Within r²SCAN, AlN (wurtzite), Sc content 16.7% of cation sites ((0001) film at -2% biaxial strain, one quasi-random Al40Sc8N48 cell, lowest unconstrained path found for polarization reversal in 48 formula units) (remark: not checked against measurements) is found to have an energy barrier to polarisation reversal, ΔE_b of 81.8 meV per formula unit.

Within PBEsol, Ti-alloyed polar Pca2₁ Hf0.5Zr0.5O2 with Ti on 6.25% of cation sites ((001) film at 0% biaxial strain, one quasi-random Hf15Zr15Ti2O64 cell, lowest unconstrained path found for polarization reversal in 32 formula units) (remark: not checked against measurements) is found to have an energy barrier to polarisation reversal, ΔE_b of 30.1 meV per formula unit.